Simulation summary

PBEsol+D3(BJ) run on InGaP2 [Pmn21], (100) surface, 8.1 Å film (remark: doubtful: it includes the strain energy of another functional's geometry) finished: surface energy per unit area = 0.9 J/m^2
GGA-PBE run on YAlN2 [P3m1], (11-20) surface, 3.4 Å film (remark: doubtful: it includes the strain energy of another functional's geometry) finished: surface energy per unit area = 0.8 J/m^2
GGA-PBEsol run on CrB-type niobium monoboride (001), film thickness 9.5 Å (remark: doubtful: it includes the strain energy of another functional's geometry) finished: surface energy per unit area = 3.6 J/m^2
GGA-PBE run on Cu2O [Pn-3m], (111) surface, 7.3 Å film finished: surface energy per unit area = 0.9 J/m^2
LDA (VWN) run on EuGe2-type CaSi2 [P-3m1], (11-20) surface, 11.6 Å film (remark: doubtful: it includes the strain energy of another functional's geometry) finished: surface energy per unit area = 1.0 J/m^2
CHGNet 0.3.0 (machine-learned potential) run on ScInN2 (110) [P4/mmm], film thickness 4.6 Å finished: surface energy per unit area = 0.3 J/m^2
r²SCAN run on cubic indium(III) phosphide (110) [F-43m], film thickness 14.5 Å (remark: doubtful: it includes the strain energy of another functional's geometry) finished: surface energy per unit area = 0.7 J/m^2; vs measured: surface energy = 0.86 J/m² ((110) face, fracture surface energy)
MACE-MPA-0 (machine-learned potential) run on WMo4C5 [Amm2], (010) surface, 21.7 Å film finished: surface energy per unit area = 3.3 J/m^2
DFT-LDA run on C54-titanium disilicide (010), film thickness 4.1 Å finished: surface energy per unit area = 2.3 J/m^2
DFT-LDA run on Al5P2As3 (100) [I-4m2], film thickness 4.0 Å (remark: doubtful: it includes the strain energy of another functional's geometry) finished: surface energy per unit area = 0.8 J/m^2
GGA-PBE run on zinc-blende aluminum arsenide (110) [F-43m], film thickness 4.0 Å finished: surface energy per unit area = 0.6 J/m^2
WC run on ScAlN2 (11-20) [P3m1], film thickness 6.7 Å (remark: doubtful: it includes the strain energy of another functional's geometry) finished: surface energy per unit area = 1.6 J/m^2